## CuGaSi2O6 in R3, #146
r2SCAN results
CBM effective mass: 0.37 m₀

## Ca3MgZn2N2P2 in Pm, #6
LDA results
CBM effective mass: 0.70 m₀

## ZrP2O6H2 in P-3m1, #164, (0001) in-plane biaxial strain of -1.6%
r2SCAN+D3(BJ) results
remark: doubtful
CBM effective mass: 1.22 m₀

## C5H5NO in P41212, #92, 4 GPa
MS1 results
remark: doubtful
CBM effective mass: 2.54 m₀

## LaLuO3 in R-3c
PBEsol results
CBM effective mass: 0.60 m₀

## RbCdCl2Br in P4/mmm, +1% uniaxial strain along [001]
LDA results
CBM effective mass: 0.19 m₀

## Cd5ZnS4Te2 in P3m1, #156
HSE06 results
CBM effective mass: 0.14 m₀

## NbVO5 in P4/nmm, #129, +1% uniaxial deformation along [001]
r2SCAN results
remark: doubtful
CBM effective mass: 0.98 m₀

## In2GaAlO6 in Cm, #8, ε_biax = +1% in the (010) plane, all other strains zero
PBEsol results
CBM effective mass: 0.22 m₀

## ZrSi2O6 in C222, #21, 5 GPa
PBEsol results
CBM effective mass: 0.58 m₀

## orthorhombic InVO4, (001) in-plane biaxial strain of +3%
PBEsol results
CBM effective mass: 1.99 m₀

## Rb2CdGeSe4 in I-4, on the lattice of K2CdGeSe4
r2SCAN results
CBM effective mass: 0.33 m₀

## Mg2Cd2S3Te in R3m
LMBJ results
CBM effective mass: 0.29 m₀

## monoclinic HfO2 in P21/c, #14, [010], [001] shear strain component = +3%
HSE06 results
CBM effective mass: 1.37 m₀

## CsO2Cl in Cmcm, #63, (100) in-plane biaxial strain of -1.5%
GLLB-SC results
remark: doubtful: the differences between the cells may be largely numerical noise or rounding
CBM effective mass: 1.01 m₀

## HfSiGe2O8 in C2/m, #12
revTPSS results
CBM effective mass: 0.34 m₀

## MgHg2Zn3Te6 in Pmm2, #25, 3 GPa
GLLB-SC results
CBM effective mass: 0.09 m₀

## Cu4Lu4Se7S in Imm2
mBJ results
CBM effective mass: 0.34 m₀

## cassiterite (SnO2), (100) in-plane biaxial strain of +3%
WC results
remark: doubtful: the gap is so narrow that the bands may be inverted
CBM effective mass: 0.23 m₀
observed: unstrained SnO2 (P42/mnm): electron mass 0.3 m_e (density-of-states)

## MgTa2O6 in P42/mnm, -1.5% biaxial strain in the (001) plane
SCAN+rVV10 results
CBM effective mass: 1.41 m₀

## AgCuAl2S4 in I-42m
SOGGA results
CBM effective mass: 0.21 m₀

## LaHfNO2 in Pmma, #51
r2SCAN+rVV10 results
CBM effective mass: 0.54 m₀

## Pb3Cl2Br4 in P-3m1, #164
r2SCAN+rVV10 results
CBM effective mass: 0.59 m₀

## Pb2HFBr2 in P-4m2, #115
r2SCAN results
CBM effective mass: 0.37 m₀

## SrPdSb2O6 in R3, #146
vdW-DF2 results
CBM effective mass: 1.27 m₀

## TiSi2O6 in C222, #21
r2SCAN results
remark: doubtful
CBM effective mass: 3.61 m₀

## BaHfAs2O8 in C2/m
PBEsol results
remark: doubtful: two programs disagree under PBEsol
CBM effective mass: 0.50 m₀

## willemite-II Si3N4 in I-43d, +1.5% biaxial strain in the (001) plane, other dimensions held
PBEsol results
remark: doubtful
CBM effective mass: 0.73 m₀
observed: Si3N4 (amorphous): electron mass 0.5 m_e (film, approximate value)

## CsKTeSe in P3m1, #156, +2.4% uniaxial deformation along [11-20]
PBEsol results
CBM effective mass: 0.28 m₀

## Rb3CoH6 in Fm-3m, #225, (111) in-plane biaxial strain of +2.4%
optB86b-vdW results
CBM effective mass: 0.70 m₀

## SrNiO3 in P63mc, #186, (11-20) in-plane biaxial strain of -1.5%
r2SCAN results
remark: doubtful
CBM effective mass: 1.41 m₀

## Ba3Tl2P4 in C2/c, #15
r2SCAN results
CBM effective mass: 0.34 m₀